Calculated properties

According to r²SCAN, CuCNTe [#160] (remark: doubtful: two programs disagree under PBEsol) has a first-shell ⟨d⟩ at the Te site of 2.046 Å.